First-principles data

| Formula | Functional | C-O bond length in the transition state (breaking bond) [angstrom] | abs(ν_imag) at the TS, rigid slab [cm-1] | net adsorbate charge at the transition state from Bader analysis [e] | Zero-point energy correction to the forward activation energy [eV] |
|---|---|---|---|---|---|
| decomposition of adsorbed CH3OH to adsorbed CH3 and adsorbed OH on the Ru(0001) surface | rev-vdW-DF2 | 2.12 | 482 | -0.27 | -0.16 |